Simulation summary

With DFT-r2SCAN, we obtain for Au4SiSb in P-1 a Sb 5p orbital occupancy per atom of 3.4 and an occupied Sb 5p band center relative to the Fermi level of -3.24 eV. With DFT-r2SCAN, we obtain for ZnPt6Rh in #123 a Rh 4d orbital occupancy per atom of 8.2, an occupied Rh 4d band center relative to the Fermi level of -2.86 eV, a Pt 5d orbital occupancy per atom of 9.0, an occupied Pt 5d band center relative to the Fermi level of -3.51 eV, a Zn 3d orbital occupancy per atom of 10 and an occupied Zn 3d band center relative to the Fermi level of -7.29 eV. Calculations on RbC6O2Br4 in #19 with DFT-r2SCAN yield a Rb 4p orbital occupancy per atom of 6.0, a normalized first moment of the occupied Rb 4p projected density of states about the VBM of -10.31 eV, a C 2p orbital occupancy per atom of 2.4, a normalized first moment of the occupied C 2p projected density of states about the VBM of -6.12 eV, an O 2p orbital occupancy per atom of 4.7 and a normalized first moment of the occupied O 2p projected density of states about the VBM of -4.06 eV. Calculations on Mn7WP12O48 in #1 with r2SCAN+U yield an O 2p orbital occupancy per atom of 5.0 and an occupied O 2p band center relative to the Fermi level of -3.04 eV. With DFT-r2SCAN, we obtain for La2TeF4 in #166 a Te 5p orbital occupancy per atom of 4.6, a normalized first moment of the occupied Te 5p projected density of states about the VBM of -1.48 eV, a F 2p orbital occupancy per atom of 5.5 and a normalized first moment of the occupied F 2p projected density of states about the VBM of -5.83 eV. Calculations on C10H15N3O5 in #4 with r2SCAN+rVV10 yield a C 2p orbital occupancy per atom of 2.5, a normalized first moment of the occupied C 2p projected density of states about the VBM of -5.52 eV, a H 1s orbital occupancy per atom of 0.6, a normalized first moment of the occupied H 1s projected density of states about the VBM of -5.73 eV, an O 2p orbital occupancy per atom of 4.7 and a normalized first moment of the occupied O 2p projected density of states about the VBM of -3.54 eV. Calculations on Tl18Na15K6H in #200 with DFT-r2SCAN yield a K 3p orbital occupancy per atom of 6.0, a normalized first moment of the occupied K 3p projected density of states about the VBM of -15.60 eV, a Tl 6s orbital occupancy per atom of 1.6, a normalized first moment of the occupied Tl 6s projected density of states about the VBM of -5.98 eV, a Tl 6p orbital occupancy per atom of 2.2 and a normalized first moment of the occupied Tl 6p projected density of states about the VBM of -1.60 eV. Calculations on Al2Sc3Ge4 in #12 with DFT-r2SCAN yield a Ge 4p orbital occupancy per atom of 3.1 and an occupied Ge 4p band center relative to the Fermi level of -3.12 eV. Calculations on Ti2CoIr9 in P4/mmm with DFT-r2SCAN yield a Ti 3d orbital occupancy per atom of 2.8, an occupied Ti 3d band center relative to the Fermi level of -2.74 eV, a Co 3d orbital occupancy per atom of 7.6, an occupied Co 3d band center relative to the Fermi level of -2.95 eV, an Ir 5d orbital occupancy per atom of 7.9 and an occupied Ir 5d band center relative to the Fermi level of -3.45 eV. Calculations on Zn3Pt12W in #123 with DFT-r2SCAN yield a W 5d orbital occupancy per atom of 4.8, an occupied W 5d band center relative to the Fermi level of -4.16 eV, a Pt 5d orbital occupancy per atom of 9.0, an occupied Pt 5d band center relative to the Fermi level of -3.57 eV, a Zn 3d orbital occupancy per atom of 10 and an occupied Zn 3d band center relative to the Fermi level of -7.11 eV. Calculations on Tm5NiPb3 in P63/mcm with DFT-r2SCAN yield a Tm 5d orbital occupancy per atom of 2.0, an occupied Tm 5d band center relative to the Fermi level of -2.13 eV, a Ni 3d orbital occupancy per atom of 8.9, an occupied Ni 3d band center relative to the Fermi level of -2.16 eV, a Pb 6s orbital occupancy per atom of 1.5 and an occupied Pb 6s band center relative to the Fermi level of -9.10 eV. With r2SCAN+U, we obtain for V3K2CsF12 in #2 a F 2p orbital occupancy per atom of 5.7 and a normalized first moment of the occupied F 2p projected density of states about the VBM of -4.73 eV. Calculations on Rb3Cd2ZnF9 in P-3m1 with DFT-r2SCAN yield a F 2p orbital occupancy per atom of 5.8 and a normalized first moment of the occupied F 2p projected density of states about the VBM of -2.22 eV. Calculations on Ba2Ge5N8 in #31 with DFT-r2SCAN yield a Ba 5p orbital occupancy per atom of 5.9, a normalized first moment of the occupied Ba 5p projected density of states about the VBM of -11.81 eV, a Ge 4s orbital occupancy per atom of 0.8, a normalized first moment of the occupied Ge 4s projected density of states about the VBM of -10.24 eV, a Ge 4p orbital occupancy per atom of 1.3 and a normalized first moment of the occupied Ge 4p projected density of states about the VBM of -4.58 eV. With DFT-r2SCAN, we obtain for Al6Au8Pd in #148 a Pd 4d orbital occupancy per atom of 9.4, an occupied Pd 4d band center relative to the Fermi level of -3.53 eV, an Au 5d orbital occupancy per atom of 9.6, an occupied Au 5d band center relative to the Fermi level of -5.39 eV, an Al 3p orbital occupancy per atom of 2.4 and an occupied Al 3p band center relative to the Fermi level of -4.42 eV. Calculations on AlRuY2 in #123 with DFT-r2SCAN yield an Y 4d orbital occupancy per atom of 2.1, an occupied Y 4d band center relative to the Fermi level of -1.88 eV, a Ru 4d orbital occupancy per atom of 7.4, an occupied Ru 4d band center relative to the Fermi level of -1.72 eV, an Al 3p orbital occupancy per atom of 2.2 and an occupied Al 3p band center relative to the Fermi level of -1.85 eV. With r2SCAN+rVV10, we obtain for Bi2RhMg2 in #141 a Rh 4d orbital occupancy per atom of 8.8, an occupied Rh 4d band center relative to the Fermi level of -2.42 eV, a Bi 6s orbital occupancy per atom of 1.9, an occupied Bi 6s band center relative to the Fermi level of -11.26 eV, a Bi 6p orbital occupancy per atom of 3.8 and an occupied Bi 6p band center relative to the Fermi level of -3.14 eV. Calculations on VNaFr2Cl6 in #225 with r2SCAN+U+rVV10 yield a V 3d orbital occupancy per atom of 3.3, a normalized first moment of the occupied V 3d projected density of states about the VBM of -1.82 eV, a Cl 3p orbital occupancy per atom of 5.6 and a normalized first moment of the occupied Cl 3p projected density of states about the VBM of -2.04 eV. With DFT-r2SCAN, we obtain for Ga3In3Mg in #148 a Ga 4p orbital occupancy per atom of 1.9 and an occupied Ga 4p band center relative to the Fermi level of -3.78 eV. Calculations on SbPO4 in #62 with r2SCAN+rVV10 yield a Sb 5s orbital occupancy per atom of 1.7, a normalized first moment of the occupied Sb 5s projected density of states about the VBM of -5.89 eV, a Sb 5p orbital occupancy per atom of 1.4, a normalized first moment of the occupied Sb 5p projected density of states about the VBM of -4.39 eV, a P 3p orbital occupancy per atom of 1.1 and a normalized first moment of the occupied P 3p projected density of states about the VBM of -5.83 eV. Calculations on Au3Rh2Ti3 in #189 with DFT-r2SCAN yield a Ti 3d orbital occupancy per atom of 2.8, an occupied Ti 3d band center relative to the Fermi level of -2.34 eV, a Rh 4d orbital occupancy per atom of 8.3, an occupied Rh 4d band center relative to the Fermi level of -3.26 eV, an Au 5d orbital occupancy per atom of 9.6 and an occupied Au 5d band center relative to the Fermi level of -5.05 eV. With r2SCAN+U, we obtain for MgTiVP3O12 in #9 an O 2p orbital occupancy per atom of 5.1 and a normalized first moment of the occupied O 2p projected density of states about the VBM of -4.89 eV. With DFT-r2SCAN, we obtain for VIrZn2 in F-43m a V 3d orbital occupancy per atom of 4.2, a normalized first moment of the occupied V 3d projected density of states about the VBM of -1.97 eV, an Ir 5d orbital occupancy per atom of 8.2, a normalized first moment of the occupied Ir 5d projected density of states about the VBM of -3.33 eV, a Zn 3d orbital occupancy per atom of 10 and a normalized first moment of the occupied Zn 3d projected density of states about the VBM of -7.63 eV. With r2SCAN+rVV10, we obtain for C30H28Co2N6O10 in #2 a N 2p orbital occupancy per atom of 3.6, a normalized first moment of the occupied N 2p projected density of states about the VBM of -6.09 eV, a H 1s orbital occupancy per atom of 0.6, a normalized first moment of the occupied H 1s projected density of states about the VBM of -7.23 eV, a Co 3d orbital occupancy per atom of 7.2 and a normalized first moment of the occupied Co 3d projected density of states about the VBM of -1.73 eV.